First-principles data

Within DD-RSH-CAM, Ti-site Pb (Pb_Ti) in rutile titanium dioxide (remark: this charge state isn't settled) is found to have a d_min(Pb–O), q = +2 of 2.08 Å, an off-center displacement of Pb (charge state +2) of 0.11 Å, a d_min(Pb–O), q = 0 of 2.11 Å, an off-center displacement of Pb (charge state 0) of 0.00 Å, a d_min(Pb–O), q = -2 of 2.27 Å and an off-center displacement of Pb (charge state -2) of 0.01 Å. A Ga atom (bonded to 4 O at 1.85 to 1.91 Å) in Ga2O3 (amorphous) (sample 3, generated by quenching, no defect introduced) was studied in LAK on r2SCAN geometries (remark: such values missed their lab check; a learned potential made the glass), where its ⁷¹Ga quadrupolar coupling constant C_Q equals 32.8 MHz. the gas-phase reaction NbF4(NCO) → NbF4 + NCO was studied in PBE0-D3(BJ), where its initial-state Nb-N bond length for the ligand that is lost equals 1.930 Å, its sum of Wiberg-Mayer bond orders to the leaving ligand equals 0.95, its relaxed bond stiffness (inverse compliance) of the bond being cleaved equals 385 N/m, its Bader charge of the leaving ligand in the reactant equals -0.53 e and its electronic dissociation energy to unrelaxed fragments equals 466 kJ mol⁻¹. HfO2:Al,F (P21/c monoclinic) with 12.5% cation-site Al and 6.25% anion-site F (unstressed, disorder represented by a single Hf28Al4O60F4 quasirandom cell) was studied in r²SCAN (remark: not checked against measurements), where its minimum pseudocubic lattice parameter equals 5.075 Å, its intermediate pseudocubic lattice constant equals 5.097 Å and its largest pseudocubic lattice parameter equals 5.329 Å. AlH3Br* dissociation to AlH3* + Br* at the (110) surface of molybdenum was studied in rev-vdW-DF2 (remark: this method missed its lab check; a bond is so stretched that an adsorbate may be little more than its pieces; no saddle, as the path falls straight to the products; further bonds break past the saddle), where its top of the proposed energy profile, referenced to the adsorbed reactant equals 0.13 eV. Within rev-vdW-DF2//r2SCAN+rVV10, the reaction Ge (adatom) + Si (top layer) → Ge (top layer) + Si (adatom) (an adatom's exchange into the top layer) on clean Si0.5Ge0.5(001)-2×1, strained to the lattice of Si (−2.0%) (2.36 nm² cell) (remark: not checked against measurements; one random arrangement of the alloy) is found to have an activation energy of 1.07 eV and a reverse barrier of 0.75 eV. P42/nmc tetragonal Hf0.25Zr0.75O2, Sc on 6.25% of cation sites, compensating O vacancies on 1.56% of O sites (unstressed, disorder represented by a single Zr23Hf7Sc2O63 quasirandom cell) was studied in r²SCAN (remark: not checked against measurements), where its average high-frequency dielectric constant ε∞ equals 4.96. Within LDA, P42/nmc tetragonal ZrO2, Cr on 18.8% of cation sites, compensating O vacancies on 4.69% of O sites (unstressed, disorder represented by a single Zr26Cr6O61 quasirandom cell) (remark: not checked against measurements; the tetragonal cell is distorted, and is tetragonal only on average; the gap is narrow, which makes responses unsure) is found to have an average high-frequency dielectric constant ε∞ of 6.15. Within RPBE, the PH3/RuAl(110) adsorption system with a bare substrate (molecular adsorption, coverage 1.00 nm⁻²) (remark: at best metastable, as a reacted form is lower in r2SCAN+rVV10) is found to have a shortest bond from adsorbate P to surface Ru of 2.31 Å. Ta2AlC MAX phase (structure optimized with r2SCAN) was studied in HSE06, where its ballistic conductance per unit area across the (0001) plane equals 0.236 ×10¹⁵ S/m², its ballistic conductance per unit area across the (10-10) plane equals 0.637 ×10¹⁵ S/m², its ballistic conductance per unit area across the (11-20) plane equals 0.654 ×10¹⁵ S/m² and its ballistic conductance per unit area across the (10-11) plane equals 0.629 ×10¹⁵ S/m². Within ωB97X-D3(BJ), gaseous Mg(NEtMe)(OH)⁻ (doublet, anion of: (ethylmethylamido)(hydroxo)magnesium) is found to have a Mg–N interatomic distance of 1.975 Å, a Mg–O interatomic distance of 1.884 Å and a nitrogen–magnesium–oxygen angle of 125 deg. the gas-phase reaction SiCl3 → SiCl2 + Cl was studied in a collision-limit estimate on ωB97M(2)//PBE0-D3(BJ) (remark: not checked against measurements), where its upper bound on log10(k∞/s⁻¹) at 200 °C equals -13.0, its upper bound on log10(k∞/s⁻¹) at 300 °C equals -7.9 and its upper bound on log10(k∞/s⁻¹) at 400 °C equals -4.3. Within transition-state theory on r2SCAN+rVV10 with PBEsol's prefactor, an isolated rhodium adatom at a B step on Rh(111) (remark: this method missed its lab check on barriers; the slab's magnetism may be an artefact) is found to have a hop frequency per pathway on the terrace at 25 °C of 8.7e+08 s⁻¹, a hop frequency per pathway on the terrace at 100 °C of 4.2e+09 s⁻¹, a hop frequency per pathway on the terrace at 250 °C of 2.5e+10 s⁻¹ and a hop frequency per pathway on the terrace at 400 °C of 6.8e+10 s⁻¹. Within r2SCAN+rVV10, the reaction Hf* + 4 F* + CH4(g) → Hf vacancy + HfF3(CH3)(g) + HF(g) at a top Hf atom (originally bonded to already come out onto the surface, 6.3 Å from its site, and has 6 F) on fluorinated monoclinic HfO2(-111), with 18.3 F per nm² (in a rebuilt form of the surface, 1.31 nm² cell) (remark: this method missed its lab check on which materials etch; the surface has many rebuilt forms, and lower ones may exist; the surface is metastable, as it has a lower form) is found to have a ΔE_overall per atom removed of 5.13 eV. The reaction Al(OiPr)* + iPrOH(g) → Al(OiPr)2* + H* (on O) at a top Al atom (originally bonded to 3 O) on pristine α-Al2O3(0001) (1.37 nm² surface cell) was studied in RPBE//r2SCAN+rVV10 (remark: not checked against measurements), where its reaction energy of ligand uptake equals -1.43 eV. A Zn atom (bonded to 4 O; 3.43 Å from the defect) at interstitial H (charge -1; as a hydroxyl; nearest metals Zn at 2.3 Å, Zn at 2.3 Å, Zn at 2.5 Å, In at 2.6 Å and Ga at 2.7 Å) in amorphous In-Ga-Zn oxide (In:Ga:Zn = 5:1:6) was studied in HSE06 on r2SCAN geometries (remark: such values missed their lab check; a learned potential made the glass; it may ionize in a larger cell; metals trap two of the electrons, and in HSE06 such forms are almost never as stable as charge +1; includes a lasting rearrangement of the glass), where its C_Q (e²qQ/h) of ⁶⁷Zn equals 31.5 MHz. The Ti-Ti pair (Ti on Al's site) in CuAl2 (I4/mcm) (θ phase structure, 96-site supercell, 2.92 Å apart, on lattice sites 2.85 Å apart, sharing 2 host neighbours) was studied in PBEsol on rescaled r2SCAN geometries (remark: not checked against measurements), where its Eb (positive if bound) equals 0.146 eV. Within rev-vdW-DF2, CH3C(C)C(C)CHCHCC on Ru(0001) is found to have a shortest C–Ru bond length between adsorbate and surface of 1.93 Å and a longest carbon-carbon bond length in the adsorbate of 1.50 Å. One Cl atom captured by the Ti monovacancy in titanium disilicide (Fddd, orthorhombic) (4 Ti and 6 Si neighbouring Cl, after migration of one Si from its own sublattice to that of Ti) was studied in r²SCAN, where its q_Bader(Cl) equals -0.78 e and its Cl Bader volume equals 17.3 Å^3. Within LDA, m-phase HfO2 (P21/c) containing yttrium at 6.25% and tantalum at 6.25% of all cations (coherent with the (001) plane of the polar phase at +2% biaxial strain, in its own most stable orientation, one SQS supercell (Hf28Y2Ta2O64)) (remark: not checked against measurements) is found to have a minimum pseudocubic lattice parameter of 5.081 Å, an intermediate pseudocubic lattice constant of 5.089 Å and a largest pseudocubic lattice parameter of 5.292 Å. Within optB88-vdW//rev-vdW-DF2, the surface reaction CH3CH2CO* + O* ⟶ CH3CHCO* + OH* on the Co(0001) slab (remark: not checked against measurements) is found to have a ΔE of reaction with adsorbates at infinite separation of 0.43 eV. gaseous Se(tBu)Cl (name: (tert-butyl)chloroselenium) was studied in B2GP-PLYP-D3(BJ)//ωB97X-D3(BJ) (remark: not checked against measurements), where its IP_vert equals 8.47 eV, its adiabatic ionisation energy equals 8.36 eV and its adiabatic electron affinity equals 1.44 eV. Ruddlesden-Popper Sr3Ti2O7 with 2 Sr replaced by K and 2 Ti replaced by Ta per 2 formula units (lowest arrangement found, stress-free, space group C2, the ideal Ruddlesden-Popper cell's axes a ≤ b) was studied in PBEsol on r2SCAN+rVV10 geometries (remark: this method missed its lab check), where its ε∞ along a equals 4.91, its clamped-ion permittivity along the b axis equals 4.91 and its electronic (ion-clamped) permittivity along c equals 4.47. the gas-phase reaction Al(Me-amd)(C2H5)2 → Al(C2H5)2 + Me-amd (Me-amd: N,N'-dimethylacetamidinate) was studied in rev-vdW-DF2//PBE0-D3(BJ) (remark: not checked against measurements), where its molar enthalpy of reaction at 298 K equals 469.9 kJ mol⁻¹.